PBEsol predicts that InGaPAs (Pmm2) has a min. optical phonon freq. at Γ (imag. as negative) of 43.79 cm-1. HISS+SOC predicts that BaMgZnAl (F$\bar{4}$3m) (at 1.5 GPa) has a min. optical phonon freq. at Γ (imag. as negative) of 96.75 cm-1. PBEsol predicts that IrIn$_{2}$ (C2/m) has a min. optical phonon freq. at Γ (imag. as negative) of 78.54 cm-1. MACE-MPA-0 (machine-learned potential) predicts that Hf$_{2}$ZrVN$_{4}$ (Pmmm) has a min. optical phonon freq. at Γ (imag. as negative) of 71.69 cm-1. MACE-MPA-0 (machine-learned potential) predicts that BaSrCrTaO$_{6}$ (F$\bar{4}$3m) (remark: not the ground state) has a min. optical phonon freq. at Γ (imag. as negative) of 45.45 cm-1. BEEF-vdW predicts that Y$_{3}$C$_{2}$ (R$\bar{3}$m) has a min. optical phonon freq. at Γ (imag. as negative) of 61.91 cm-1. PET-OMAD-S (machine-learned potential) gives K2YBiS4 (P2/m) a min. optical phonon freq. at Γ (imag. as negative) of 60.61 cm-1. PET-OMAD-S (machine-learned potential) predicts that Sr3Ga2SnSi (Imm2) has a min. optical phonon freq. at Γ (imag. as negative) of 46.40 cm-1.